With ωB97X-D3(BJ), we obtain for the reaction of GeH₂F₂ with HF to form GeHF₃ and H₂ in the gas phase a ΔrS(298 K, 1 bar) of -25.7 J/(mol K) and a ΔZPVE from reactants to products of -12.2 kJ/mol.
With HSE06, we obtain for three-coordinated Si defect (2 × Si, 1 × O neighbors) near the interface of Si(001) with HfO₂ (0.4 Å into the Si from interface 1, the upper (001) face of Si against HfO2, total charge 0, reaction: Si• + H2S → Si-SH + H) (remark: one path at one site in one model; the bonds that change differ from those named; the released atom ends up bonded, not free; not checked against measurements) an activation energy for the reverse reaction, Ea,r of 0.33 eV.
Calculations on a single Y atom adsorbed on graphene with r2SCAN+rVV10 yield a distance to the closest C atom at the energetically most favorable site of 2.58 Å, an adsorption height at the most stable site, measured from the clean surface's topmost atom of 2.13 Å, a q_Bader at the most stable adsorption site of 0.99 e and an absolute Hirshfeld spin moment of the adatom at its most stable site of 1.48 μ_B.
Calculations on tantalum on the Co sublattice at the Σ11 (113)[11̄0] symmetric tilt grain boundary in fluorite CoSi₂ (with 1.07 solute atoms per square nanometre) with RPBE (remark: not checked against measurements) yield a segregation energy from the same sort of site in bulk CoSi₂ (negative if bound) at the most stable site of -1.42 eV.
Calculations on an O atom (bonded to 4 Zn; 3.93 Å from the defect) at interstitial H (charge +1; as a hydroxyl; nearest metals Zn at 2.4 Å, Zn at 2.4 Å, Zn at 2.6 Å, Zn at 2.6 Å and In at 2.7 Å) in amorphous indium zinc oxide with an atomic In:Zn ratio of 1:5 with r2SCAN (remark: such values missed their lab check; a learned potential made the glass) yield a C_Q(¹⁷O) of 2.80 MHz and an electric field gradient asymmetry parameter of 0.49.
With HSE06, we obtain for Ca on Ga's site in wurtzite GaN [P63mc] (charge +1, spin 1, about Cs symmetry, nucleus: Ga with 4 N at 1.93 to 1.95 Å, 4.68 Å from the atom with the most spin, mean of 2 alike) (remark: the sign means little, as η is near 1) a nuclear quadrupole coupling constant (NQCC) of gallium-69 of 5.24 MHz and an asymmetry parameter η of 1.
With PBE0-D3(BJ)/SMD//B3LYP-D4, we obtain for aqueous-phase rupture of the Ge–Si linkage in GeH₃-SiH₃, a cluster mimicking SiGe, by HF₂⁻ in the presence of NH₄⁺ (direct mechanism with no adduct intermediate, 3 additional explicit waters, preformed etchant complex at 1 mol/L) (remark: this method missed its lab check; ωB97M-V's barriers for Ge and SiGe are far above those from measured etch rates) a ΔG‡(25 °C, largest rise from reactants or any earlier minimum) of 163.0 kJ/mol and a log10 of the Eyring rate constant per bond (s⁻¹) at 25 °C and 1 M preassociated etchant of -15.8.
Calculations on an O atom (bonded to 3 In and 1 Zn; 2.89 Å from the defect) at an O vacancy (charge 0; the missing O was bonded to 2 In, 1 Ga and 1 Zn; nearest metals Zn at 1.5 Å, Ga at 1.7 Å, In at 2.2 Å, In at 2.7 Å and In at 3.2 Å) in amorphous In-Ga-Zn oxide (In:Ga:Zn = 3:2:1) with r2SCAN (remark: such values missed their lab check; a learned potential made the glass) yield a C_Q(¹⁷O) of -1.83 MHz and an electric field gradient asymmetry parameter of 0.73.
With PBEsol on r2SCAN geometries, we obtain for the recoil ejection of O from the surface of fluorinated (001) surface of monoclinic HfO₂ with 7.6 bridging F per nm² (O recoil at polar 25° from the outward normal, random open azimuth, O 0.21 Å below the topmost atom with 2 bonds to surface Hf atoms, 1.06 nm² slab cell, 0 K) (remark: not checked against measurements) a neutral O removal energy at frozen geometry of 10.14 eV.
With r2SCAN ΔSCF on HSE06 geometries, we obtain for an added F atom (bonded to 1 Si at 1.60 Å; 0.9 Å into the amorphous SiO2 from the Si/SiO2 interface at the channel's lower face) at a Si dangling bond (backed by two Si and one O) with added F (charge 0; 0.2 Å into the amorphous SiO2 from the Si/SiO2 interface at the channel's lower face) in a stack of HfO₂ on Si(001) with a nitrided SiO₂ interfacial layer (remark: atoms' shifts narrowly missed their lab check; one small model of the interface) a Si-VBM-referenced F 1s binding energy Eb with single-line calibration to experiment of 685.69 eV.
With r2SCAN ΔSCF on r2SCAN+rVV10 geometries, we obtain for a surface N atom (bonded to 2 H and Si, and to Zr of the adsorbate; 0.1 Å above the adsorbate-free surface's top heavy atom) beside the adsorbed product of the step N-Zr(NEtMe)3* + NH3 → N-Zr(NH2)(NEtMe)2* + HNEtMe (earlier: Zr(NEtMe)4 binds at N-H and loses NEtMe as HNEtMe) on β-Si₃N₄ (0001) facet functionalized with NH₂ at 6.0/nm² and NH at 6.0/nm² (adsorbate coverage of 0.67 per nm²) (remark: its lab check passed, but had no case like this; the product may have lower forms) a BE(N 1s) relative to E_vac of the surface prior to adsorption (single-line experimental calibration) of 402.56 eV, a N 1s binding energy shift relative to the substrate peak of 2.14 eV, an initial-state component of the N 1s binding energy shift with respect to the substrate line of 1.40 eV and a N 1s final-state shift vs. the substrate line of 0.74 eV.
With ωB97M-V//ωB97X-D3(BJ), we obtain for the protolysis reaction ScBr₃(g) + CH₃C(O)OH(g) → Sc(CH₃C(O)O)Br₂(g) + HBr(g) (remark: this method missed its lab check on transition metals' reaction enthalpies) an enthalpy of reaction at 298 K of -71.6 kJ/mol, a ΔrG(100 °C, 1 bar) of -62.0 kJ/mol, a ΔrG(200 °C, 1 bar) of -59.5 kJ/mol, a ΔrG(300 °C, 1 bar) of -57.1 kJ/mol and a ΔrG(400 °C, 1 bar) of -54.8 kJ/mol.